DFT results

Task: estimate the DFT (PBE) result for N at the O position (NO) (site 2 of 5) in ordered Ge0.5Si0.5O2 (#5) (site fraction 1/24).
Answer: unit-cell parameter a 9.106 Å, b-axis length 5.069 Å, c-axis length 9.052 Å, doped-site bond distance d_avg, averaged over the 2 nearest neighbours 1.852 Å and relative change in volume per atom 0.454 %